First-principles data

compound, method, remark, result
Co76B15Nb9 metallic glass, r²SCAN, a learned potential made the glass, density 8.536 g/cm³; mean coordination 12.3; mean bond length 2.479 Å; formation energy 0.0201 eV/atom
amorphous Ti70Nb30 oxide, r²SCAN, a learned potential made the glass, static dielectric constant 25.6
amorphous Ge47Sb23S18Te12, r2SCAN with HSE06's shift, a learned potential made the glass, refractive index at 1550 nm 4.709
a-Si0.77Al0.18B0.05O1.348N0.358, r2SCAN+rVV10, a learned potential made the glass, density 2.502 g/cm³; Young's modulus 99.5 GPa; mean coordination of the cations 3.94; mean bond length 1.669 Å; formation energy -2.49 eV/atom
a-Si0.8La0.2O1.157N0.496, r²SCAN, a learned potential made the glass, formation energy -2.455 eV/atom
a-Si0.94Zr0.06O0.669N0.887, r²SCAN, a learned potential made the glass, static dielectric constant 7.25
a-Ge35Sb32S33, r2SCAN+rVV10, a learned potential made the glass, density 4.644 g/cm³; Young's modulus 36.4 GPa; mean coordination 3.06; mean bond length 2.533 Å; formation energy -0.0494 eV/atom
a-Ge30As27S43, r2SCAN+D3, a learned potential made the glass, formation energy -0.124 eV/atom
amorphous Si79B21 oxynitride with 20% N, r²SCAN, a learned potential made the glass, static dielectric constant 4.38
a-Ta0.37Si0.35La0.28O1.022N0.682, r²SCAN, a learned potential made the glass, formation energy -2.37 eV/atom
amorphous Zr50Bi40Ti10 oxide, r2SCAN with HSE06's shift, a learned potential made the glass, calculated Tauc gap 3.66 eV; refractive index at 633 nm 2.312
amorphous As31S43Se26, r2SCAN with HSE06's shift, a learned potential made the glass, refractive index at 1550 nm 2.549
a-Ge25Si20Ga11Se44, r2SCAN+rVV10, a learned potential made the glass, density 4.290 g/cm³; Young's modulus 41.4 GPa; mean coordination 3.21; mean bond length 2.421 Å; formation energy -0.207 eV/atom
a-Si0.95Zr0.05O1.333N0.444, r2SCAN with HSE06's shift, a learned potential made the glass, calculated Tauc gap 4.88 eV; refractive index at 633 nm 1.624
amorphous 39.9Al2O3-60.1SiO2 (mol%), a learned potential, -, density 2.573 g/cm³; number density 76.63 atoms/nm³; mean coordination of the cations 4.201
amorphous 32.8Al2O3-29.1Y2O3-30SiO2-8.1TiO2 (mol%), r²SCAN, a learned potential made the glass, formation energy -3.354 eV/atom
amorphous Ta50Bi30Ti20 oxide, r2SCAN with HSE06's shift, a learned potential made the glass, calculated Tauc gap 4.02 eV; refractive index at 633 nm 2.253
Ni72La18W10 metallic glass, r²SCAN, a learned potential made the glass, density 9.297 g/cm³; mean coordination 11.2; mean bond length 2.717 Å; formation energy -0.0442 eV/atom
amorphous 70.1SiO2-19.5K2O-10.4P2O5 (mol%), r2SCAN with HSE06's shift, a learned potential made the glass, calculated Tauc gap 6.49 eV; refractive index at 633 nm 1.475
amorphous Zn52Ge21W20Si7 oxide, r2SCAN with HSE06's shift, a learned potential made the glass, calculated Tauc gap 4.31 eV; refractive index at 633 nm 1.859
a-H48C26Si16O10 (2.254 g/cc), r2SCAN+rVV10, a learned potential made the glass, Young's modulus 118 GPa; mean bond length 1.730 Å; formation energy -0.430 eV/atom; pressure 14 GPa
a-Si0.82B0.12Al0.06O1.273N0.424, r2SCAN+rVV10, a learned potential made the glass, density 2.466 g/cm³; Young's modulus 100 GPa; mean coordination of the cations 3.86; mean bond length 1.643 Å; formation energy -2.36 eV/atom
amorphous Hf51Ti49 oxide, r2SCAN+rVV10, a learned potential made the glass, density 6.911 g/cm³; Young's modulus 122 GPa; mean coordination of the cations 6.08; mean bond length 2.031 Å; formation energy -3.51 eV/atom
a-As21Ge15Te49Se15, r2SCAN+rVV10, a learned potential made the glass, density 5.141 g/cm³; Young's modulus 19.9 GPa; mean coordination 2.56; mean bond length 2.595 Å; formation energy 0.0355 eV/atom